r2SCAN+rVV10 run on La2NICl2 (C2/m) finished: mean electron mass = 3.90 m_e
r²SCAN run on rhombohedral SrGeF6 (#166) finished: mean electron mass = 0.60 m_e
r2SCAN+rVV10 run on C6H14F2MoN2O4 (C2/c) finished: mean electron mass = 26.00 m_e
r²SCAN run on trigonal CsBaSbF6 (#143) finished: mean electron mass = 1.70 m_e
r2SCAN+rVV10 run on C5H3CuN5O2 (C2/c) finished: mean electron mass = 45.00 m_e
r2SCAN+U run on tetragonal manganese gallium niobium oxide (MnGaNbO6) (#102) finished: mean electron mass = 1.00 m_e
r²SCAN run on monoclinic strontium lead tin oxide (Sr2PbSnO6) (#14) finished: mean electron mass = 0.51 m_e
r2SCAN+rVV10 run on monoclinic C2H5O6P (#14) finished: mean electron mass = 13.00 m_e